Calculations on LaAuS2 (space group Pbcm) with r2SCAN yield an electron effective mass m* of 0.52 m0.

With r2SCAN, we obtain for La5Y11O24 (space group P1) an electron effective mass m* of 0.66 m0.